Computed values

Rh5PdAl6 (Immm) / r²SCAN / average Bader volume per Rh atom: 21.8 Å3 / average Bader volume per Pd atom: 20.3 Å3 / average Bader volume per Al atom: 5.2 Å3